When a rhodium atom occupying a calcium lattice site in fluorite CaF2 is calculated with r²SCAN, the d_NN(Rh–F) at q = -1 is 2.41 Å, the magnitude of the Rh displacement from its lattice site for defect charge -1 is 0.00 Å, the d_NN(Rh–F) at q = -2 is 2.26 Å, the magnitude of the Rh displacement from its lattice site for defect charge -2 is 1.24 Å, the d_NN(Rh–F) at q = -3 is 2.08 Å and the magnitude of the Rh displacement from its lattice site for defect charge -3 is 1.31 Å.